chlorine incorporated in place of oxygen in an amorphous In-Zn-O network (In-to-Zn ratio of 1 to 1), on the oxygen site formerly bound to zinc at 1.96 and 2.22 Å and to indium at 2.09 and 2.14 Å | HSE (remark: a learned potential made the glass; not checked against measurements; one site in one model; includes a lasting rearrangement of the glass) | transition level below conduction band (+1/-1) -1.15 eV
zinc blende AlN with Ca on 16.7% of the cation sites and Hf on 16.7% of the cation sites, stress-free, one quasi-random Al32Ca8Hf8N48 cell | GGA-PBEsol (remark: not checked against measurements) | energy relative to the wurtzite phase 69.8 meV per formula unit